At the PBE0 level, In3GaS6 in R3 shows a calculated band gap of 2.07 eV.

According to DFT (r2SCAN), Hg2V2O7 in C2/m has a conduction-band effective mass of 1.15 m_0.